Simulation summary

When F in R-3m (at 6 GPa) is calculated with HSE06+D3, the average volume per atom is 11.3 Å3/atom.

When CuPt-ordered GaAs0.5Sb0.5 (+3% biaxial strain in the (0001) plane) is calculated with r2SCAN meta-GGA, the lattice parameter along the a axis is 4.303 Å, the unit cell dimension c is 20.22 Å, the density ρ is 5.164 g/cc, the mean NN distance is 2.537 Å, the shortest As nearest-neighbour distance is 2.460 Å and the distance from As to its farthest first-shell neighbor is 2.589 Å.

We ran PET-OMat-S (machine-learned potential) on CuIr3 in Cmmm, orthorhombic (+2.4% uniaxial strain along [100], other dimensions held) (remark: without LO-TO splitting) and found that its maximum zone-center phonon frequency (no LO-TO splitting) is 198 cm^-1.

When NbPtMo2Se8 in Pmm2, orthorhombic is calculated with r2SCAN+D3(BJ), the formation energy per atom is -0.55 eV/atom.